When Ni3CuAl2(101) surface (#123) (8.2 Å thick film) is calculated with r²SCAN+rVV10 (remark: doubtful: it includes the strain energy of another functional's geometry), the γ_surf is 2.64 J m⁻².
When V6W5Mo(001) surface (#71) (19.3 Å thick film) is calculated with PBEsol, the γ_surf is 3.20 J m⁻².
When GdFe2B2(101) surface (#139) (10.0 Å thick film) is calculated with PBEsol, the γ_surf is 2.71 J m⁻².
We ran PBEsol on Rh2ZnGe(110) surface (#225) (8.4 Å thick film) and found that its γ_surf is 1.43 J m⁻².
When the (110) surface of Ta8Ru (I4/mmm) (13.8 Å film) is calculated with r²SCAN+SOC (remark: doubtful: it includes the strain energy of another functional's geometry), the γ_surf is 2.77 J m⁻².
We ran PBEsol on the (10-11) surface of LaMn6Sn4Ge2 (P6/mmm) (12.2 Å film) and found that its γ_surf is 1.45 J m⁻².
When the (110) surface of Ru2ZnAl3 (P4/mmm) (8.8 Å film) is calculated with r²SCAN-L (remark: doubtful: it includes the strain energy of another functional's geometry), the γ_surf is 1.55 J m⁻².
We ran PBEsol+SOC on the (100) surface of BaAgSn (P4/nmm) (9.7 Å film) and found that its γ_surf is 0.64 J m⁻².
We ran HSE12 on WCr(110) surface (#221) (10.6 Å thick film) (remark: doubtful: it includes the strain energy of another functional's geometry) and found that its γ_surf is 4.07 J m⁻².
We ran PBEsol on WPt2Ni(100) surface (#139) (9.5 Å thick film) and found that its γ_surf is 2.87 J m⁻².
We ran r²SCAN on wurtzite BP(10-10) surface (16.5 Å thick film) and found that its γ_surf is 1.60 J m⁻².
When the (100) surface of CsCuF3 (P4/mbm) (6.4 Å film) is calculated with SevenNet-0 (machine-learned potential), the γ_surf is 0.16 J m⁻².
When the (001) surface of MnTiF6 (Fm-3m) (15.8 Å film) is calculated with r²SCAN, the γ_surf is 0.30 J m⁻².
We ran PBEsol on Co2NiCu2(10-11) surface (#166) (4.3 Å thick film) and found that its γ_surf is 2.44 J m⁻².
When Sr3Mg2Au3Sn(010) surface (#38) (20.2 Å thick film) is calculated with r²SCAN+SOC (remark: doubtful: it includes the strain energy of another functional's geometry), the γ_surf is 0.84 J m⁻².
When the (001) surface plane of padmaite (PdBiSe) (6.4 Å thick film) is calculated with r²SCAN, the γ_surf is 0.47 J m⁻².
We ran r²SCAN on Fe3Co4(101) surface (#139) (8.3 Å thick film) (remark: doubtful: it includes the strain energy of another functional's geometry) and found that its γ_surf is 2.93 J m⁻².
We ran r²SCAN on Co2AgCu(11-20) surface (#160) (5.2 Å thick film) and found that its γ_surf is 1.58 J m⁻².
When Nb5W3(110) surface (#123) (9.1 Å thick film) is calculated with rev-vdW-DF2 (remark: doubtful: it includes the strain energy of another functional's geometry), the γ_surf is 2.78 J m⁻².
When Ga2Al2NP3(010) surface (#8) (3.7 Å thick film) is calculated with PBEsol, the γ_surf is 0.68 J m⁻².
When In2TeMoO8(010) surface (#65) (10.4 Å thick film) is calculated with SevenNet-l3i5 (machine-learned potential), the γ_surf is 0.54 J m⁻².
When IrCo3Ni2(11-20) surface (#156) (7.7 Å thick film) is calculated with HISS (remark: doubtful: it includes the strain energy of another functional's geometry), the γ_surf is 1.55 J m⁻².
When the (10-10) surface of Y3Rh2PdIn3 (P-62m) (6.5 Å film) is calculated with PBEsol, the γ_surf is 1.44 J m⁻².
We ran PET-OMAD-S (machine-learned potential) on HfTa6Mo2(100) surface (#12) (9.8 Å thick film) and found that its γ_surf is 3.14 J m⁻².
We ran r²SCAN on MgAgBi(110) surface (#216) (21.1 Å thick film) and found that its γ_surf is 0.55 J m⁻².
We ran MACE-MPA-0 (machine-learned potential) on PtNi3(11-20) surface (#166) (5.2 Å thick film) and found that its γ_surf is 2.14 J m⁻².
When the (11-20) surface of Rh3Zn2Sb (P-3m1) (8.7 Å film) is calculated with r²SCAN+SOC (remark: doubtful: it includes the strain energy of another functional's geometry), the γ_surf is 1.27 J m⁻².
We ran MACE-MPA-0 (machine-learned potential) on ScNiAl(10-10) surface (#189) (17.7 Å thick film) and found that its γ_surf is 1.57 J m⁻².
We ran MACE-MPA-0 (machine-learned potential) on Mg2FeGa3(10-10) surface (#194) (13.5 Å thick film) and found that its γ_surf is 0.66 J m⁻².
We ran r²SCAN+D3(BJ) on the (100) surface of RbLiWO4 (I-4) (11.5 Å film) and found that its γ_surf is 0.41 J m⁻².
When Pt3Pd2Ga(010) surface (#12) (12.5 Å thick film) is calculated with HISS (remark: doubtful: it includes the strain energy of another functional's geometry), the γ_surf is 1.82 J m⁻².
When Cu2Sb3(11-20) surface (#167) (14.0 Å thick film) is calculated with MACE-MPA-0 (machine-learned potential), the γ_surf is 0.33 J m⁻².